PBEsol gives L12 Pt₃In a lattice constant a of 3.993 Å, a density of 18.26 g/cm³ and a mean distance to the nearest neighbour of 2.823 Å. When it is measured, a = 3.99 Å (Cu3Au type) and the density is 18.33 g/cm³ (yixunite).
r²SCAN gives C1 Ge3 Si3 Sn1 (Pmm2) (biaxially strained by -3.6% in the (001) plane) a lattice constant a of 3.623 Å, a lattice constant b of 7.432 Å, a lattice constant c of 5.488 Å, a density of 4.864 g/cm³, a mean distance to the nearest neighbour of 2.184 Å and a shortest distance from Sn to its first shell of neighbours of 2.506 Å.